First-principles data

[r2SCAN with HSE06 band edges] ZrO2 (P42/nmc), Hf on Zr's site, in the growth that favours it most (remark: further charges may be stable): defect formation energy with E_F halfway between the VBM and CBM = 0.15 eV
[r2SCAN] RhF3 (Fd-3m): hole-polaron mass m_pol = 8.3 m₀
[r2SCAN with HSE06 band edges] MgAu2F8 (P21/c), Li on Mg's site, in the growth that favours it most (remark: further charges may be stable): E_f(q = 0, E_F = E_VBM) = 0.79 eV
[GW (G0W0@r2SCAN)] La3BiO6 (No. 148): computed E_g (direct) = 4.40 eV, computed E_g (with SOC) = 4.00 eV, computed min. direct gap (incl. SOC) = 4.05 eV
[r2SCAN+rVV10 with HSE06 band edges] cubic Bi12GeO20 (100) covered by rhombohedral MgCN2 (01-12): hole barrier from the film into the substrate = 0.77 eV, electron barrier from the substrate into the film = 2.58 eV
[r2SCAN with hybrid band edges] 4H-SiC channel with an a-Ti0.9Zr0.1O2 dielectric (remark: a learned potential made the glass; this method failed a lab check: barrier for electrons): ΔE_c (insulator minus the semiconductor) = -0.411 eV
[r2SCAN with HSE06 band edges] rutile HfO2 (P42/mnm), Tm on Hf's site, in the growth that favours it most: E_f(q = 0, E_F = E_VBM) = 2.08 eV, E_f(q = -1, E_F = E_VBM) = 2.67 eV
[r2SCAN] Sr3Ta4O12 (Im-3): CIELAB lightness L* = 22, CIE 1976 a* coordinate = 49, CIELAB b* = -7, CIE 1976 a,b chroma = 50
[r2SCAN with HSE06 band edges] Ca3BN3 (No. 123), boron vacancy (V_B): E(0/+) - E_VBM = 0.66 eV, E_CBM - E(0/+) = 0.66 eV
[r2SCAN + spin-orbit coupling] Fe3Co (No. 63): magnetocrystalline anisotropy constant = 0.017 MJ/m³, magneto-crystalline anisotropy energy E_MCA = 0.0012 meV per magnetic atom
[HSE06 + spin-orbit coupling] inverse spinel MgGa2O4 (No. 74), holes: thermopower at 900 K for a doping level of 1e+18 cm⁻³ = 873 uV/K, thermopower at 900 K for a doping level of 1e+19 cm⁻³ = 674 uV/K, thermopower at 900 K for a doping level of 1e+20 cm⁻³ = 476 uV/K, thermopower at 900 K for a doping level of 1e+21 cm⁻³ = 285 uV/K
[DD-RSH-CAM] Sr2ZnSbP (No. 11), zinc vacancy (V_Zn) (remark: further charges may be stable): E(0/2+) - E_VBM = 0.15 eV, E_CBM - E(0/2+) = 0.98 eV, E(2-/0) - E_VBM = 0.54 eV, E_CBM - E(2-/0) = 0.59 eV
[r2SCAN + spin-orbit coupling] CsFeP2O7 (No. 14): magnetocrystalline anisotropy constant = 0.0067 MJ/m³, magneto-crystalline anisotropy energy E_MCA = 0.0066 meV per magnetic atom
[r2SCAN] LaIr4B4 (No. 86): lowest of the three principal unscreened plasma energies = 1.63 eV, lowest plasmon energy = 17.54 eV, width of the photon-energy range with hyperbolic dispersion = 0.00 eV
[r2SCAN + spin-orbit coupling] V3W3Al2 (No. 155): magnetocrystalline anisotropy constant = -0.088 MJ/m³, magneto-crystalline anisotropy energy E_MCA = -0.021 meV per magnetic atom
[r2SCAN + spin-orbit coupling] AlSnSe (No. 166) (remark: The undoped crystal's own electrons and holes change the coefficient by 10 μV/K or more up to 10²⁰ per cm³ at 300 K, up to 10²⁰ at 600 K and up to 10²¹ at 900 K, and the second set's often at heavier doping and lower temperature too. Those values, of which some even have their sign reversed, hang on the overlap, and on giving electrons and holes the same relaxation time. r2SCAN can close a real gap. HSE06 gives these bands no gap): Seebeck coefficient S_a of the undoped material at 300 K = 5 uV/K